Crystal, Space group, System, Theory, Result
BaAgF6, C2/m, "(010) surface, 11.5 Å film", HSE06, density of states within about 0.2 eV of the Fermi level 0.273 states/eV per atom
TlNaO₂, I4₁/amd, "Mg substitutional on Na (MgNa), 1 of 8 replaced", PET-MAD-S 1.6 (machine-learned potential), substitution energy -2.2 eV
Ir₂SrSi₂, I4/mmm, -, LDA, density of states within about 0.2 eV of the Fermi level 0.274 states/eV per atom
TaZrHfS₆, Cm, "free-standing 2D crystal, thickness 1 layer", TASK, density of states within about 0.2 eV of the Fermi level 0.293 states/eV per atom